Pnma TiSi(210) on Fm-3m HfC(100) was studied in r2SCAN+rVV10, where its work of separation W_sep equals 1.95 J/m2, its shortest interatomic distance across the interface equals 1.92 Å and its contact potential difference equals 0.281 eV. the Ba(110)/Ga-terminated Ti₂GaC(0001) interface was studied in r2SCAN+rVV10, where its work of separation W_sep equals 1.85 J/m2, its work of adhesion Wad (at most 2γ_metal) equals 0.798 J/m2, its wetting angle θ equals 0 ° and its interfacial distance equals 2.26 Å. Within r2SCAN+rVV10, a film of AgGaTe₂(110) (I4̄2d) on La₂Zr₂O₇(110) (Fd3̄m) is found to have a work of separation W_sep of 0.455 J/m2, a shortest interatomic distance across the interface of 1.85 Å and an interface dipole Δ of 1.18 eV. Pm-3m TlCl(110) on Pm-3m BaSnO3(100) was studied in r2SCAN+rVV10, where its work of separation W_sep equals 0.964 J/m2, its shortest interatomic distance across the interface equals 2.50 Å and its interface dipole Δ equals 0.199 eV.